DFT results

With GW (G0W0@PBE), we obtain for Sc3GaO6 (space group R3) a calculated E_gap of 6.46 eV.